DFT results

r²SCAN with HSE06 band edges run on ScCu2Ga/Cd2SeTe (001) interface (remark: this method failed its lab check) finished: n-type Schottky barrier = -0.30 eV, p-type Schottky barrier = 1.40 eV